First-principles data

According to DFT-PBE, cubic Al2Pb (space group Fm-3m, No. 225) has an E_f of 0.48 eV atom⁻¹. At the DFT (r2SCAN) level, trigonal Pb3S2Se (space group P-3m1, No. 164) shows an E_f of -0.70 eV atom⁻¹. According to DFT (r2SCAN), monoclinic InAl3AsP3 (space group Cm, No. 8) has an E_f of -0.62 eV atom⁻¹. At the DFT (r2SCAN) level, rhombohedral CdCuGeSiO6 (space group R3, No. 146) shows an E_f of -1.76 eV atom⁻¹. According to DFT-PBE, rhombohedral TbMn2Fe (space group R-3m, No. 166) has an E_f of 0.10 eV atom⁻¹. When SiRu (phase not stated) is measured, the formation enthalpy is -84.098 kJ/mol. According to MACE-MPA-0 (machine-learned potential), CsCl-type SiRu (space group Pm-3m, No. 221) has an E_f of -0.64 eV atom⁻¹. According to WC, HfW2VO8 (space group P-4m2) (remark: doubtful: it includes the strain energy of another functional's geometry) has an E_f of -2.37 eV atom⁻¹. At the rev-vdW-DF2 level, trigonal PbZnS2 (space group P3m1, No. 156) shows an E_f of -0.60 eV atom⁻¹. At the PET-OMat-S (machine-learned potential) level, ZrNb3Si4 (space group Pmm2) shows an E_f of -0.38 eV atom⁻¹. According to MS2, monoclinic YScGaN3 (space group C2/m, No. 12) (remark: doubtful: it includes the strain energy of another functional's geometry) has an E_f of -1.24 eV atom⁻¹. According to r2SCAN+D3(BJ), orthorhombic LuYAl2O6 (space group Imm2, No. 44) has an E_f of -3.65 eV atom⁻¹. According to DFT-PBEsol, Mg2LaNbO6 (space group Fm-3m) has an E_f of -2.12 eV atom⁻¹. At the DFT (LDA) level, monoclinic AgH4YO4 (space group P2/m, No. 10) (remark: doubtful: it includes the strain energy of another functional's geometry) shows an E_f of -1.68 eV atom⁻¹. At the SCAN level, MnCoAgSn (space group F-43m) (remark: doubtful) shows an E_f of 0.03 eV atom⁻¹. According to DFT-PBE, rhombohedral CdZn7Te8 (space group R3m, No. 160) has an E_f of -0.45 eV atom⁻¹. According to DFT-PBE, orthorhombic Ta2Nb3N5 (space group Immm, No. 71) (remark: doubtful: it includes the strain energy of another functional's geometry) has an E_f of -0.96 eV atom⁻¹. At the rSCAN level, rhombohedral ZrTiN2 (space group R-3m, No. 166) (remark: doubtful: it includes the strain energy of another functional's geometry) shows an E_f of -1.91 eV atom⁻¹. At the DFT (r2SCAN) level, HfZrRe2Si2 (space group P-62m) (remark: doubtful: it includes the strain energy of another functional's geometry) shows an E_f of -0.85 eV atom⁻¹. At the DFT-PBEsol level, Ga4Al2PAs5 (space group Cm) shows an E_f of -0.37 eV atom⁻¹. According to PET-OMat-S (machine-learned potential), trigonal GaAlSb2 (space group P3m1, No. 156) has an E_f of -0.14 eV atom⁻¹. According to vdW-DF2, monoclinic SnSi7 (space group Cm, No. 8) (remark: doubtful: it includes the strain energy of another functional's geometry) has an E_f of 0.17 eV atom⁻¹. According to SevenNet-l3i5 (machine-learned potential), orthorhombic BaSr2Ru3O9 (space group Cmmm, No. 65) has an E_f of -1.72 eV atom⁻¹. According to SevenNet-l3i5 (machine-learned potential), orthorhombic Hf2Ag (space group Cmmm, No. 65) has an E_f of 0.07 eV atom⁻¹. According to PW91, RuAgCu (space group P3m1) (remark: doubtful: it includes the strain energy of another functional's geometry) has an E_f of 0.35 eV atom⁻¹. At the r2SCAN+rVV10 level, monoclinic Mo4S2SeTe5 (space group Pm, No. 6) (remark: doubtful: it includes the strain energy of another functional's geometry) shows an E_f of -0.51 eV atom⁻¹. According to SevenNet-0 (machine-learned potential), Pb2SeTe (space group R-3m) has an E_f of -0.51 eV atom⁻¹. At the SevenNet-l3i5 (machine-learned potential) level, tetragonal RbLaSn2S6 (space group P4/mmm, No. 123) shows an E_f of -0.87 eV atom⁻¹. At the DFT (LDA) level, ScIn3N4 (space group P3m1) (remark: doubtful: it includes the strain energy of another functional's geometry) shows an E_f of -0.64 eV atom⁻¹. At the PBEsol+D3(BJ) level, orthorhombic GaAl2PAs2 (space group Imm2, No. 44) (remark: doubtful: it includes the strain energy of another functional's geometry) shows an E_f of -0.35 eV atom⁻¹. At the DFT (LDA) level, orthorhombic Si3GeSn2 (space group Imm2, No. 44) shows an E_f of 0.11 eV atom⁻¹. According to rVV10, trigonal Ti4S2Se3Te3 (space group P3m1, No. 156) has an E_f of -0.87 eV atom⁻¹. According to LAK, orthorhombic TiNiSi4 (space group F222, No. 22) (remark: doubtful: it includes the strain energy of another functional's geometry) has an E_f of 0.00 eV atom⁻¹.